Calculated properties

NbCoSr₂O₆ (211) (space group #225) (spin-restricted) was studied in r²SCAN+U, where its surface energy equals 1.73 J/m².

Be₂Si₂SbAs₃ (space group #7) was studied in DFT (r2SCAN), where its volume equals 20.3 Å³ per atom.

IrRuFeGe (101̄) (space group #11) was studied in DFT (r2SCAN), where its work function equals 4.81 eV.

Ca2Fe10O17 (space group P321) was studied in r²SCAN+U, where its energy of formation equals -1.88 eV per atom.

Within DFT (r2SCAN), europium(II) metaborate (space group #14) is found to have a largest atomic moment of 6.77 μB, a magnetisation of 1.16 T and a lead of parallel spins over the best other order of 1 meV per magnetic atom.

Within DFT (r2SCAN), K₇Cs (space group #225) is found to have a net moment of 0.00 μB per atom.

Within DFT (r2SCAN), Sn₂RuSc₃LaSr (space group #62) is found to have a volume of 27.1 Å³ per atom.

Al2Ge2O7 (space group Fdd2) was studied in DFT (r2SCAN), where its net moment equals 0.00 μB per atom.

Within DFT (r2SCAN), Sc2Rh3Al9 (space group C2/c) is found to have a calculated band gap of 0.00 eV.

TaBaO₃ (211) (space group #221) was studied in DFT (r2SCAN), where its surface energy equals 1.31 J/m².

H₂BrI (space group #31) was studied in r²SCAN+rVV10, where its shear modulus equals 5 GPa and its Young's modulus equals 12 GPa.

Within HSE06 with spin-orbit coupling where it matters, averaged at 300 K, over all directions, BaPbS2 (space group R-3m) is found to have a mean hole mass in HSE06 of 0.59 mₑ.

Within r²SCAN+U, CuYO₂ (space group #12) is found to have a mean surface energy of the equilibrium shape of 0.77 J/m², a share of the equilibrium shape on its main form of face of 38 %, a flatness of the equilibrium shape of 1.1, an elongation of the equilibrium shape of 1.4, a sphericity of the equilibrium shape of 0.83 and a formation energy of a 5 nm particle of -2.528 eV per atom.

N₃S₄O₂F (space group #14) was studied in r²SCAN+rVV10, where its bulk modulus equals 15 GPa.

Within DFT (r2SCAN), AcTaO4 (space group C2/c) is found to have an energy of formation of -3.51 eV per atom.

Within DFT (r2SCAN), the (10-10) surface of δ-WN (space group P-6m2) is found to have a surface energy of 1.54 J/m².

CsNO2 (space group P3121) was studied in DFT (r2SCAN), where its calculated band gap equals 3.03 eV.

Os₄WHfSc₂ (011̄8) (space group #166) was studied in DFT (r2SCAN), where its work function equals 4.46 eV.

Within DFT (r2SCAN), silver(III) oxide (110) (space group #43) is found to have an adsorption energy of H2O by the try's functional of -1.03 eV.

theta-dinickel silicide (101̄3) (spin-restricted) was studied in DFT (r2SCAN), where its work function equals 4.79 eV. Experimentally, Ni2Si (Pnma) has a work function of 4.94 eV.

V₃CrZn₄Mg₂₄O₃₂ (space group #139) was studied in r²SCAN+U, where its energy of formation equals -2.73 eV per atom.

Within hybrid DFT (HSE06), AcKS₂ (space group #166) (carriers: electrons) is found to have a least vertical distance from the electrons' band to the next, near its edge, in HSE06, up to 5 eV of 2.07 eV.

Sr₇KAs₃Te₃ (space group #146) was studied in hybrid DFT (HSE06), where its calculated band gap equals 2.42 eV.

Within HSE06+D3, Mg3RuI8 (space group P2/m) is found to have a net moment of 0.00 μB per atom.

Ru5ZnAl6 (space group Immm) was studied in DFT (r2SCAN), where its density equals 7.57 g/cm³, its energy above competing phases equals -24 meV/atom, its cohesive energy equals 5.25 eV/atom and its states at Fermi level equals 0.22 per eV per atom.

Within DFT (r2SCAN), silver tellurite (space group #14) is found to have an energy of formation of -0.64 eV per atom.

Ni₆Mo₄Ge₂C (space group #6) (spin-restricted) was studied in DFT (r2SCAN), where its energy of formation equals -0.04 eV per atom.

magnesium hydroxyfluoride (space group #166) was studied in r²SCAN+rVV10, where its density equals 2.80 g/cm³ and its cohesive energy equals 4.56 eV/atom. In the lab, Mg(OH)F (phase not stated) shows a density of 2.743 g/cm³ (X-ray density, X-ray cell volume).

Within r²SCAN+rVV10, Ag₂Tb₅Sb (114) (space group #140) is found to have a surface energy of 1.22 J/m².

Within DFT (r2SCAN), InNiCu₂ (021) (space group #63) (spin-restricted) is found to have a work function of 4.42 eV.

A S_As center in Al₇Ga₂As₉ (space group #185) was studied in the study of a defect in HSE06 (with r²SCAN's lattice and size correction), where its defect's donor level by HSE06, below the conduction-band bottom equals 0.03 eV and its defect's deepest level by HSE06, from the nearer band edge equals 0.03 eV.

Ta11Ru6Hg2 (space group Cmmm) was studied in DFT (r2SCAN), where its calculated band gap equals 0.00 eV.